DFT results

Q: What does HSE06 give for Ge on the O site (site 3 of 3) in SrTa4O11 (P6322, No. 182) (sublattice concentration 1/22)?
A: The substitution energy is 8.22 eV.

Task: estimate the PBEsol result for a Rb3TaSe2Po2(1 1 0) slab (Fmm2, No. 42) (21.2 Å thin film).
Answer: ionization energy 4.81 eV

Task: estimate the r2SCAN result for a KCd2Zn2As3(11-20) slab (R-3m, No. 166) (4.2 Å thin film).
Answer: ionization energy 4.32 eV

Task: estimate the r2SCAN-L result for a neutral N monovacancy (next to 2 Cr, 1 Hf and 3 Zr) in HfZr2Cr2N5 (C2/m, No. 12) (30-atom supercell, referenced to the pure elements) (remark: doubtful: it includes the strain energy of another functional's geometry).
Answer: energy of formation 3.00 eV

Q: What does HSE06 give for neutral H at an interstitial site in BaPtBiO6 (P312, No. 149) (27-atom supercell)?
A: The DOS within ~0.4 eV of E_F is 0.429 states/eV per atom.

Task: estimate the r2SCAN result for a NbRh(1 0 0) slab (Pmma, No. 51) (13.6 Å thin film).
Answer: DOS within ~0.2 eV of E_F 0.691 states/eV per atom

Task: estimate the HSE06 result for Co on the Li site in LiMgH3 (R-3, No. 148) (sublattice concentration 1/8) (remark: doubtful: it includes the strain energy of another functional's geometry).
Answer: substitution energy 0.67 eV

Task: estimate the SOGGA result for a ScHf2Zr3N6(0 1 0) slab (C2/m, No. 12) (4.8 Å thin film).
Answer: DOS within ~0.2 eV of E_F 0.568 states/eV per atom

Task: estimate the optB88-vdW result for a neutral Si-on-Ge antisite (site 3 of 4) in Ge4Si (C2/m) (30-atom cell, Si-rich).
Answer: energy of formation 0.11 eV

Task: estimate the r2SCAN result for Br on the N site in cubic GaN (sublattice concentration 1/16).
Answer: lattice constant a 4.594 Å, mean distance between the dopant and its 4 nearest neighbours 2.555 Å and volumetric strain based on volume per atom 6.534 %

Task: estimate the HSE06 result for neutral Tl on the Rb site in RbTlZn2Sb2 (P-3m1, No. 164) (24-atom supercell).
Answer: calculated largest gap near E_F 1.119 eV and calculated energy gap between occupied and unoccupied states 1.119 eV

Task: estimate the OFR2 result for Cr on the Au site in A15 Ti3Au (sublattice concentration 1/8).
Answer: DOS within ~0.4 eV of E_F 1.233 states/eV per atom

Q: What does HISS give for an ultrathin sheet of WMoSSe3 (P21/m, No. 11) (4 ML)?
A: The ionization energy is 5.42 eV.

Q: What does r2SCAN give for Ru on the vanadium site (7-fold site) in V5S4 (I4/m, No. 87) (10% Ru doping)?
A: The lattice constant a is 8.932 Å, the unit-cell parameter c is 3.185 Å, the mean distance between the dopant and its 7 nearest neighbours is 2.496 Å and the volumetric strain based on volume per atom is 0.588 %.

Q: What does MEAM (force field) give for a Mn(0001) slab (P63/mmc, No. 194) (9.9 Å thin film)?
A: The surface energy σ is 1.34 J/m².

Task: estimate the MACE-MPA-0 (machine-learned potential) result for YScTi2V2Ir4 (C222, No. 21) (remark: doubtful: it relaxed to a cell whose proportions differ from the given one's by over 8%).
Answer: polycrystalline transverse sound velocity 1.940 km/s and Debye temperature derived from elastic moduli 247.3 K